RPBE on r2SCAN geometries run on Al3Sc [Pm-3m], Mg on Al's site at the superlattice intrinsic stacking fault on (111), with a shift of 1/3[-1-12] (remark: not checked against measurements) finished: E_seg at the site nearest the fault plane, negative for binding = 0.003 eV, ΔE_seg (most favorable site near the fault, negative = segregation favored) = -0.009 eV
r2SCAN (VASP) run on Ge [Fd-3m], interstitial Cu at the coherent twin boundary on (111), charge +1 (remark: not checked against measurements) finished: minimum segregation energy over the fault sites (E_seg < 0 when bound) = -0.072 eV
RPBE on r2SCAN geometries run on Ru [P6₃/mmc, hexagonal], Pb_Ru at the unstable stacking fault along the 1/3[1̄21̄0] slip path on (101̄0) (remark: not checked against measurements) finished: E_seg at the site nearest the fault plane, negative for binding = -0.916 eV
r2SCAN meta-GGA run on Ag [Fm3̄m, cubic], As_Ag at the unstable stacking fault along the 1/6[112̄] slip path on (111) (remark: not checked against measurements) finished: E_seg at the site nearest the fault plane, negative for binding = -0.058 eV, change in fault energy per 1% of sites, estimated for a dilute random solid solution = -2.2 mJ/m²
r2SCAN meta-GGA run on Pt [Fm-3m], Mo on Pt's site at the top of the slip by 1/6[11-2] on (111) (remark: not checked against measurements; the reference site may not be converged) finished: E_seg at the site nearest the fault plane, negative for binding = -0.032 eV, ΔE_seg (most favorable site near the fault, negative = segregation favored) = -0.045 eV, change in fault energy per 1% of sites, estimated for a dilute random solid solution = -5.5 mJ/m²
RPBE on rescaled r2SCAN geometries (VASP) run on Al [Fm-3m], Bi on Al's site at the coherent twin boundary on (111) (remark: not checked against measurements) finished: E_seg at the site nearest the fault plane, negative for binding = -0.126 eV
PBEsol on r2SCAN geometries run on WSi₂ [I4/mmm, tetragonal], W-site Fe at a (110) planar stacking fault (SF), with a shift of 1/4[1-11] (remark: not checked against measurements; this method finds another magnetic state) finished: E_seg at the site nearest the fault plane, negative for binding = 0.084 eV, ΔE_seg (most favorable site near the fault, negative = segregation favored) = -0.090 eV
rev-vdW-DF2 run on Si_Ni in the outermost plane of δ-Ni₂Si(100) (Ni termination), axes b < a < c (remark: this method missed its lab check on pure metals) finished: segregation energy relative to the equivalent site 4.4 Å below the surface (negative if this site is favored) = -1.53 eV
r2SCAN (VASP) run on SiC [F4̄3m, cubic], Si-site Sb at the (111) ISF, charge +1 (remark: not checked against measurements; uncertain by about 0.01 eV from the potential step across the fault) finished: dopant segregation energy at the site closest to the fault plane, taken from the side of the polar fault with the lower dopant energy, negative values meaning segregation is favored = 0.096 eV, dopant segregation energy at the most favorable site near the fault, taken from the side of the polar fault with the lower dopant energy, negative values meaning segregation is favored = 0.024 eV
HSE06 on r2SCAN geometries run on InAs [F4̄3m, cubic], interstitial Cu at the (110) antiphase boundary, after sliding sideways from the ideal structure, charge +1 (remark: not checked against measurements) finished: minimum segregation energy over the fault sites (E_seg < 0 when bound) = -0.046 eV
r2SCAN meta-GGA run on GaSb [F-43m], Sb on Ga's site at the coherent twin boundary on (111), a rotation twin, charge 0 (remark: not checked against measurements) finished: E_seg at the site nearest the fault plane, negative for binding = -0.076 eV, ΔE_seg (most favorable site near the fault, negative = segregation favored) = -0.154 eV, change in fault energy per 1% of sites, estimated for a dilute random solid solution = -1.6 mJ/m²
PBEsol on r2SCAN geometries run on GaN [F4̄3m, cubic], N-site Si at the (111) ISF, charge -1 (remark: not checked against measurements) finished: dopant segregation energy at the site closest to the fault plane, taken from the side of the polar fault with the lower dopant energy, negative values meaning segregation is favored = 0.188 eV, dopant segregation energy at the most favorable site near the fault, taken from the side of the polar fault with the lower dopant energy, negative values meaning segregation is favored = 0.054 eV
r2SCAN (VASP) run on Si [Fd3̄m, cubic], Si-site Sb at the (111) ISF, charge 0, with its carrier, as in a heavily doped crystal (remark: not checked against measurements; may be wrong, to judge by measurements) finished: E_seg at the site nearest the fault plane, negative for binding = -0.069 eV
BEEF-vdW on rescaled rev-vdW-DF2 geometries run on one zinc atom incorporated on the silicon sublattice of ScSi at 0.4 Å below the scandium-terminated (010) face, axes c < a < b (remark: the same calculation in rev-vdW-DF2 missed its lab check on pure metals; reference state: run without spin, though it may be magnetic) finished: segregation energy relative to the equivalent site 5.4 Å below the surface (negative if this site is favored) = -0.32 eV
RPBE on rescaled rev-vdW-DF2 geometries run on Ti in place of one N atom 0.8 Å below the N-terminated ε-TaN(10-11) surface, Ti relaxes off the site (remark: the same calculation in rev-vdW-DF2 missed its lab check on pure metals; reference state: metastable, as a structure with a displaced host atom lies over 1 eV lower) finished: segregation energy relative to the equivalent site 4.8 Å below the surface (negative if this site is favored) = -6.28 eV
RPBE on r2SCAN geometries run on Mo [Im3̄m, cubic], Y_Mo at the unstable stacking fault along the 1/2[111̄] slip path on (112) (remark: not checked against measurements) finished: E_seg at the site nearest the fault plane, negative for binding = -0.865 eV